Computed values

bare Pt(111), surface Pt atom (bonded to 9 Pt, and to N and Ti of the adsorbate; 0.2 Å above the adsorbate-free surface's top heavy atom; one of 2 alike) beside the adsorbed product of the step Ti(NMe2)4 → Ti(NMe2)3* + NMe2*, coverage 0.94 per nm² by r2SCAN+rVV10 (remark: the program warned about the relaxation's electronic state; the product may have lower forms) → lower end of the Pt–Pt bond-length range 2.73 angstrom, longest Pt-Pt bond distance 2.98 angstrom, substrate–adsorbate bond distance d(Pt–N) 2.16 angstrom, substrate–adsorbate bond distance d(Pt–Ti) 2.69 angstrom